Formula	Space group	Theory	Remark	Total magnetic moment per atom [Bohr magnetons per atom]
rhombohedral Th2TiWN6	R3	r2SCAN	-	0.00
orthorhombic Ca2Ru2O7	Ima2	r2SCAN	-	0.00
orthorhombic MgMoCo	Imma	r2SCAN	-	0.00
Fe4Ta2O9	C2	r2SCAN+U+rVV10	-	0.00
monoclinic MgInZrN3	C2/m	r2SCAN	-	0.00
tetragonal YFeGeH	P4/nmm	r2SCAN	-	0.00
BeBrF	Pbcm	rev-vdW-DF2	-	0.00
triclinic Pb3YbSn2S8	P1	r2SCAN+rVV10	-	0.00
MnCo3Ga8	P4/mmm	r2SCAN	the magnetic order is undecided	0.00
CaSi2P2O2	Fdd2	r2SCAN	-	0.00
monoclinic Ir2VO7	C2/c	r2SCAN+rVV10	-	0.11
orthorhombic CoMn2O5(OH)	Pmn21	r2SCAN	-	0.00
cubic FePd6Au	Fm-3m	r2SCAN	-	0.67
V3FeNi2Si3	Amm2	r2SCAN	-	0.00
YNi2C2	Cmcm	r2SCAN	-	0.00
tetragonal SrTiTeO5	P4/mmm	r2SCAN	-	0.00
monoclinic Cu3Ga2Sb3	P21/c	r2SCAN+rVV10	-	0.00
monoclinic FeGa2AlN4	P21	r2SCAN	-	0.00
orthorhombic Y2O2(CN2)	Fmmm	r2SCAN	-	0.00
pyrochlore Sc2Si2O7	Fd-3m	r2SCAN	-	0.00
cubic Hf5Nb3	Im-3m	r2SCAN	-	0.00
orthorhombic OsSbSe	Pbca	r2SCAN+rVV10	-	0.00
rhombohedral CdSn2As2	R3m	r2SCAN+rVV10	-	0.00
triclinic Sr4Y2(Se2)(P2Se6)Se4	P1	r2SCAN	-	0.00
TiGaSn	Cmcm	r2SCAN	-	0.00
CoWBO6	P4/nnc	r2SCAN+U	-	0.00
tetragonal KFeTe2	I-42d	r2SCAN+rVV10	-	0.00
orthorhombic Mo2O5	Cmmm	r2SCAN	-	0.00
BaBe2(BO3)F3	P63	r2SCAN+rVV10	-	0.00
orthorhombic CaAg4MgO4	C2221	r2SCAN	-	0.00
Ti2Ni3Bi3	Cc	r2SCAN+rVV10	-	0.00
CaCoCrWSe6	P1	r2SCAN	the magnetic order is undecided	0.33